First-principles data

amorphous HfAl2O5, Sn on Al's site, mean over sites / HSE06 hybrid DFT (remark: this method missed its lab check; a learned potential made the glass) / vertical charge transition level above the VBM, charge -1 to 0 1.20 eV / vertical (Franck–Condon) -1 → 0 transition level below the CBM 4.53 eV
amorphous HfSiO4, Sn on Si's site, mean over sites / HSE06 hybrid DFT (remark: this method missed its lab check; a learned potential made the glass; only 3 of 6 sites gave a value) / vertical charge transition level above the VBM, charge 0 to -1 6.01 eV / vertical (Franck–Condon) 0 → -1 transition level below the CBM -0.04 eV